First-principles data

DFT (PBE) predicts that AuInS (Cmme) has a V/N of 31.4 Å3/atom.